Computed values

Q: What does r²SCAN give for Ga3Ru4Ge (Pmmm)?
A: The 4d orbital population per Ru atom (occupied states) is 7.5, the mean energy of the filled ruthenium 4d states measured from the Fermi level is -2.17 eV, the 4s orbital population per Ga atom (occupied states) is 0.9, the mean energy of the filled gallium 4s states measured from the Fermi level is -7.53 eV, the 4p orbital population per Ga atom (occupied states) is 2.0 and the mean energy of the filled gallium 4p states measured from the Fermi level is -4.08 eV.

Q: What does r²SCAN give for MnPt2Sn4 (R-3m)?
A: The 5p orbital population per Sn atom (occupied states) is 2.6 and the mean energy of the filled tin 5p states measured from the Fermi level is -3.56 eV.

Q: What does r²SCAN give for AgGa2Al (P3m1)?
A: The 4d orbital population per Ag atom (occupied states) is 9.8, the mean energy of the filled silver 4d states measured from the Fermi level is -5.11 eV, the 4s orbital population per Ga atom (occupied states) is 1.3, the mean energy of the filled gallium 4s states measured from the Fermi level is -5.50 eV, the 4p orbital population per Ga atom (occupied states) is 2.0 and the mean energy of the filled gallium 4p states measured from the Fermi level is -4.15 eV.

Q: What does r²SCAN give for Ga2RuTh (P21/m)?
A: The 6d orbital population per Th atom (occupied states) is 2.7, the mean energy of the filled thorium 6d states measured from the Fermi level is -3.19 eV, the 5f orbital population per Th atom (occupied states) is 0.7, the mean energy of the filled thorium 5f states measured from the Fermi level is -1.87 eV, the 4d orbital population per Ru atom (occupied states) is 7.3 and the mean energy of the filled ruthenium 4d states measured from the Fermi level is -2.51 eV.

Task: estimate the r2SCAN+rVV10 result for C4H5GdN2O7S (P21/c).
Answer: 5d orbital population per Gd atom (occupied states) 1.2, occupied Gd 5d band centre relative to the VBM -4.37 eV, 4f orbital population per Gd atom (occupied states) 7.1, occupied Gd 4f band centre relative to the VBM -3.06 eV, 2p orbital population per C atom (occupied states) 2.4 and occupied C 2p band centre relative to the VBM -5.47 eV

Q: What does r²SCAN give for Pt5YCa4 (P4/mmm)?
A: The 4d orbital population per Y atom (occupied states) is 2.1, the mean energy of the filled yttrium 4d states measured from the Fermi level is -3.25 eV, the 5d orbital population per Pt atom (occupied states) is 9.4 and the mean energy of the filled platinum 5d states measured from the Fermi level is -2.76 eV.

Q: What does r²SCAN give for NiMoTi2 (Fm-3m)?
A: The 3d orbital population per Ti atom (occupied states) is 2.8, the mean energy of the filled titanium 3d states measured from the Fermi level is -1.94 eV, the 4d orbital population per Mo atom (occupied states) is 5.7, the mean energy of the filled molybdenum 4d states measured from the Fermi level is -1.83 eV, the 3d orbital population per Ni atom (occupied states) is 8.8 and the mean energy of the filled nickel 3d states measured from the Fermi level is -2.45 eV.

Task: estimate the r²SCAN result for Ca2TiPt4Ga3 (P-4m2).
Answer: 4p orbital population per Ga atom (occupied states) 2.5 and mean energy of the filled gallium 4p states measured from the Fermi level -3.42 eV

Task: estimate the r²SCAN result for Ba2BiZnO6 (Fm-3m).
Answer: 5p orbital population per Ba atom (occupied states) 5.9, mean energy of the filled barium 5p states measured from the Fermi level -10.22 eV, 6s orbital population per Bi atom (occupied states) 0.9, mean energy of the filled bismuth 6s states measured from the Fermi level -8.77 eV, 6p orbital population per Bi atom (occupied states) 1.1 and mean energy of the filled bismuth 6p states measured from the Fermi level -3.84 eV

Task: estimate the r²SCAN result for TiNi2Ge (Fm-3m).
Answer: 4p orbital population per Ge atom (occupied states) 3.4 and mean energy of the filled germanium 4p states measured from the Fermi level -4.58 eV

Q: What does r2SCAN+U give for Co2LaSr3O8 (Cm)?
A: The 2p orbital population per O atom (occupied states) is 5.1 and the occupied O 2p band centre relative to the VBM is -2.31 eV.

Task: estimate the r²SCAN result for Pa3CeRb4O12 (Im-3m).
Answer: 4p orbital population per Rb atom (occupied states) 5.9, mean energy of the filled rubidium 4p states measured from the Fermi level -8.82 eV, 5d orbital population per Ce atom (occupied states) 1.4, mean energy of the filled cerium 5d states measured from the Fermi level -2.25 eV, 4f orbital population per Ce atom (occupied states) 0.9 and mean energy of the filled cerium 4f states measured from the Fermi level -0.98 eV

Q: What does r²SCAN give for BaAgGa11 (C2/m)?
A: The 5p orbital population per Ba atom (occupied states) is 5.9, the mean energy of the filled barium 5p states measured from the Fermi level is -13.81 eV, the 4d orbital population per Ag atom (occupied states) is 9.7, the mean energy of the filled silver 4d states measured from the Fermi level is -5.85 eV, the 4s orbital population per Ga atom (occupied states) is 1.2 and the mean energy of the filled gallium 4s states measured from the Fermi level is -5.57 eV.

Q: What does r²SCAN give for In2RhHf6 (P-62m)?
A: The 5d orbital population per Hf atom (occupied states) is 3.0, the mean energy of the filled hafnium 5d states measured from the Fermi level is -1.65 eV, the 4d orbital population per Rh atom (occupied states) is 8.2, the mean energy of the filled rhodium 4d states measured from the Fermi level is -3.43 eV, the 5s orbital population per In atom (occupied states) is 1.1 and the mean energy of the filled indium 5s states measured from the Fermi level is -6.07 eV.

Task: estimate the r2SCAN+U result for NiReF6 (R-3).
Answer: 3d orbital population per Ni atom (occupied states) 8.1, occupied Ni 3d band centre relative to the VBM -3.62 eV, 5d orbital population per Re atom (occupied states) 4.3, occupied Re 5d band centre relative to the VBM -3.41 eV, 2p orbital population per F atom (occupied states) 5.6 and occupied F 2p band centre relative to the VBM -5.39 eV

Q: What does r²SCAN give for Cs2ZrGe2O7 (C2/c)?
A: The 4p orbital population per Ge atom (occupied states) is 1.0, the occupied Ge 4p band centre relative to the VBM is -3.76 eV, the 2p orbital population per O atom (occupied states) is 5.1 and the occupied O 2p band centre relative to the VBM is -1.77 eV.

Task: estimate the r2SCAN+rVV10 result for Tl6SI2Cl2 (C2/m).
Answer: 6s orbital population per Tl atom (occupied states) 1.8, occupied Tl 6s band centre relative to the VBM -4.44 eV, 6p orbital population per Tl atom (occupied states) 1.0, 3p orbital population per S atom (occupied states) 4.6, occupied S 3p band centre relative to the VBM -1.71 eV and 5p orbital population per I atom (occupied states) 5.2

Task: estimate the r2SCAN+rVV10 result for Al2AmSe4 (Cccm).
Answer: 3p orbital population per Al atom (occupied states) 1.6, 6d orbital population per Am atom (occupied states) 1.4, 5f orbital population per Am atom (occupied states) 7.0, occupied Am 5f band centre relative to the VBM -0.16 eV, 4p orbital population per Se atom (occupied states) 4.6 and occupied Se 4p band centre relative to the VBM -4.08 eV

Q: What does r2SCAN+U give for Mn2NdO5 (Pbam)?
A: The 5d orbital population per Nd atom (occupied states) is 1.2, the occupied Nd 5d band centre relative to the VBM is -3.30 eV, the 3d orbital population per Mn atom (occupied states) is 4.8, the occupied Mn 3d band centre relative to the VBM is -3.63 eV, the 2p orbital population per O atom (occupied states) is 5.0 and the occupied O 2p band centre relative to the VBM is -2.86 eV.

Task: estimate the r²SCAN result for SrCuGaSi2 (I-4m2).
Answer: 3d orbital population per Cu atom (occupied states) 9.7, mean energy of the filled copper 3d states measured from the Fermi level -3.53 eV, 4s orbital population per Ga atom (occupied states) 1.1, mean energy of the filled gallium 4s states measured from the Fermi level -7.47 eV, 4p orbital population per Ga atom (occupied states) 2.3 and mean energy of the filled gallium 4p states measured from the Fermi level -4.65 eV

Q: What does r²SCAN give for IrRhGe2 (P21/m)?
A: The 4p orbital population per Ge atom (occupied states) is 2.6 and the mean energy of the filled germanium 4p states measured from the Fermi level is -3.98 eV.

Q: What does r²SCAN give for LaRh2GaSb (P4/nmm)?
A: The 5p orbital population per Sb atom (occupied states) is 3.3 and the mean energy of the filled antimony 5p states measured from the Fermi level is -3.90 eV.

Task: estimate the r2SCAN+rVV10 result for ICl (P21/c).
Answer: 5p orbital population per I atom (occupied states) 4.7, occupied I 5p band centre relative to the VBM -2.20 eV, 3p orbital population per Cl atom (occupied states) 5.3 and occupied Cl 3p band centre relative to the VBM -2.53 eV

Task: estimate the r2SCAN+U result for K2Co(SeO4)2·2H2O (P-1).
Answer: 4p orbital population per Se atom (occupied states) 1.4, occupied Se 4p band centre relative to the VBM -5.83 eV, 2p orbital population per O atom (occupied states) 5.0 and occupied O 2p band centre relative to the VBM -3.08 eV

Q: What does r2SCAN+rVV10 give for PtSbTe4 (P2/m)?
A: The 5d orbital population per Pt atom (occupied states) is 8.8, the mean energy of the filled platinum 5d states measured from the Fermi level is -4.14 eV, the 5s orbital population per Sb atom (occupied states) is 1.8, the mean energy of the filled antimony 5s states measured from the Fermi level is -9.44 eV, the 5p orbital population per Sb atom (occupied states) is 2.9 and the 5s orbital population per Te atom (occupied states) is 1.9.

Q: What does r2SCAN+rVV10 give for MoV2Se2S4 (P3m1)?
A: The 3d orbital population per V atom (occupied states) is 3.8, the mean energy of the filled vanadium 3d states measured from the Fermi level is -2.85 eV, the 4d orbital population per Mo atom (occupied states) is 5.3, the mean energy of the filled molybdenum 4d states measured from the Fermi level is -2.65 eV, the 4p orbital population per Se atom (occupied states) is 4.2 and the mean energy of the filled selenium 4p states measured from the Fermi level is -3.15 eV.

Task: estimate the r²SCAN result for In6La5Sr (Immm).
Answer: 5p orbital population per In atom (occupied states) 2.1 and mean energy of the filled indium 5p states measured from the Fermi level -1.42 eV

Q: What does r2SCAN+rVV10 give for C22H4F8O2 (P-1)?
A: The 2p orbital population per C atom (occupied states) is 2.5, the occupied C 2p band centre relative to the VBM is -5.49 eV, the 1s orbital population per H atom (occupied states) is 0.7, the occupied H 1s band centre relative to the VBM is -5.96 eV, the 2p orbital population per O atom (occupied states) is 4.6 and the occupied O 2p band centre relative to the VBM is -3.15 eV.

Q: What does r²SCAN give for In7Ni4Ca3 (C2/m)?
A: The 3d orbital population per Ni atom (occupied states) is 9.0, the mean energy of the filled nickel 3d states measured from the Fermi level is -1.46 eV, the 5s orbital population per In atom (occupied states) is 1.2, the mean energy of the filled indium 5s states measured from the Fermi level is -5.71 eV, the 5p orbital population per In atom (occupied states) is 2.4 and the mean energy of the filled indium 5p states measured from the Fermi level is -2.86 eV.

Task: estimate the r²SCAN result for CaYbNi4Ge2 (P-6m2).
Answer: 5d orbital population per Yb atom (occupied states) 1.8, mean energy of the filled ytterbium 5d states measured from the Fermi level -3.61 eV, 4f orbital population per Yb atom (occupied states) 13.7, mean energy of the filled ytterbium 4f states measured from the Fermi level -0.26 eV, 3d orbital population per Ni atom (occupied states) 8.9 and mean energy of the filled nickel 3d states measured from the Fermi level -1.94 eV

Q: What does r²SCAN give for GaPt9V2 (P4/mmm)?
A: The 3d orbital population per V atom (occupied states) is 3.7, the mean energy of the filled vanadium 3d states measured from the Fermi level is -2.46 eV, the 5d orbital population per Pt atom (occupied states) is 8.9, the mean energy of the filled platinum 5d states measured from the Fermi level is -3.83 eV, the 4s orbital population per Ga atom (occupied states) is 1.3 and the mean energy of the filled gallium 4s states measured from the Fermi level is -7.12 eV.

Q: What does r²SCAN give for Hf10Ge7 (P-31m)?
A: The 5d orbital population per Hf atom (occupied states) is 3.1, the mean energy of the filled hafnium 5d states measured from the Fermi level is -2.14 eV, the 4s orbital population per Ge atom (occupied states) is 1.3, the mean energy of the filled germanium 4s states measured from the Fermi level is -9.12 eV, the 4p orbital population per Ge atom (occupied states) is 3.0 and the mean energy of the filled germanium 4p states measured from the Fermi level is -3.06 eV.